Computed values

Within PBEsol, Ag2CuPS4 (I-4) is found to have an elastic stiffness c13 of 65.87 GPa, an elastic stiffness c33 of 85.36 GPa, an elastic stiffness c44 of 14.33 GPa, a Poisson's ratio from the Hill-averaged bulk and shear moduli of 0.402 and a longitudinal wave velocity of the polycrystalline aggregate of 4.534 km/s.

Within r²SCAN, MnRuZn4 (P4/mmm) (remark: doubtful: it relaxed to a cell whose proportions differ from the given one's by over 8%) is found to have an elastic stiffness c13 of 101.0 GPa, an elastic stiffness c33 of 140.7 GPa, an elastic stiffness c44 of 84.80 GPa, a maximum local spin moment of 3.975 μ_B, a Poisson's ratio from the Hill-averaged bulk and shear moduli of 0.323 and a longitudinal wave velocity of the polycrystalline aggregate of 4.526 km/s.